Calculated properties

monoclinic hafnium oxide, oxygen-site selenium (Se_{O}), lowest-energy structure taken separately for each charge by DD-r²SCAN (remark: the supercell may bias an open shell's anisotropy; not checked against measurements) -> dΔE_f/dε for (001) in-plane biaxial strain (positive in tension), q = -1, ε_F = 0 at the VBM -376 meV/%, dE_f/dε (uniaxial stress ∥ [100], tensile ε > 0, q = -1, E_F = E_VBM) -94 meV/%
IGZO (space group No. 10), gallium vacancy defect complexed with an oxygen vacancy defect (Vac_{Ga}–Vac_{O}), cations ordered, energetically most favourable configuration at each charge by HSE (remark: the supercell may bias an open shell's anisotropy; not checked against measurements) -> biaxial strain coefficient of the formation energy, (001) plane, tensile strain positive, charge state q = 0 -102 meV/%, strain coefficient of the formation energy for uniaxial stress along [100], tension positive, charge state q = 0 -19 meV/%
alpha-Al2O3 (space group R-3c), Mg on Al's site, in its lowest form at each charge by HSEsol (remark: the supercell may bias an open shell's anisotropy; not checked against measurements) -> biaxial strain coefficient of the formation energy, (001) plane, tensile strain positive, charge state q = 0 -156 meV/%, lowest slope of formation energy vs. tensile strain among defect orientations, uniaxial stress along [100], charge 0 -56 meV/%, highest slope of formation energy vs. tensile strain among defect orientations, uniaxial stress along [100], charge 0 -55 meV/%
magnesium oxide, magnesium-site lithium complexed with a magnesium vacancy defect (Li_{Mg}–Vac_{Mg}), lowest-energy structure taken separately for each charge by r²SCAN (remark: the supercell may bias an open shell's anisotropy; not checked against measurements) -> lowest (most negative or least positive) strain derivative of the formation energy among defect orientations, (001) biaxial tension, q = 0 -90 meV/%, biaxial strain coefficient of the defect formation energy ((001) plane, tensile positive), highest value over all orientations, charge state 0 19 meV/%, lowest slope of formation energy vs. tensile strain among defect orientations, uniaxial stress along [110], charge 0 -43 meV/%, highest slope of formation energy vs. tensile strain among defect orientations, uniaxial stress along [110], charge 0 51 meV/%